compound & space group & functional & remark & magnetization M [μB per atom] \\
\hline
PRuS & P2_1/c & r²SCAN & - & 0.00 \\
Rb2MnPdF6 & P4/mmm & r²SCAN+U & - & 0.00 \\
CdCl2Cu3H6O6 & R-3m & r²SCAN+rVV10 & - & 0.00 \\
LiY2B6 & P2/m & r²SCAN & - & 0.00 \\
BrI2Pr & Cmcm & r²SCAN+rVV10 & 4f moments left out & 0.00 \\
Cl6FeMn2 & P2_12_12 & r²SCAN+U & - & 0.00 \\
AsCr2GdGe & I4mm & r²SCAN & - & 1.39 \\
Be2U2TiN5 & C2/m & r²SCAN & - & 0.43 \\
CsO3Ru & P6_3/mmc & r²SCAN & - & 0.60 \\
Cs3F11Zr2 & I4/mmm & r²SCAN & - & 0.00 \\
Cs3GeNiO5 & Cc & r²SCAN+U & - & 0.00 \\
FeCoPt & P-3m1 & r²SCAN & - & 1.81 \\
InS2Tl-III & - & r²SCAN+rVV10 & - & 0.00 \\
LiMoO6V & Cm & r²SCAN+U & - & 0.00 \\
KRu3O6 & P-1 & r²SCAN+rVV10 & - & 0.00 \\
HNaO & I4_1md & r²SCAN+rVV10 & - & 0.00 \\
Ge3RhSm & I4mm & r²SCAN & 4f moments left out & 0.00 \\
As4Eu3Ga2 & C2/c & GGA-PBE & - & 2.33 \\
Hf(AsO4)Cl & P-1 & r²SCAN & - & 0.00 \\
Al4GdLi & F-43m & r²SCAN & - & 0.00 \\
HfIKO6 & P312 & r²SCAN & - & 0.00 \\
Hf2Lu2O7 pyrochlore & - & r²SCANh & - & 0.00 \\
Li2NiO4Pt & P2/m & HSE & - & 0.00 \\
BiLi5S4 & R3m & r²SCAN+rVV10 & - & 0.00 \\